{"compound": "Zr2TaNbN4", "space_group": "P-6m2, hexagonal", "method": "MACE-MPA-0 (machine-learned potential)", "bulk modulus B [GPa]": 301}
{"compound": "TiTaGe2", "space_group": "R-3m, rhombohedral", "method": "r²SCAN", "bulk modulus B [GPa]": 137}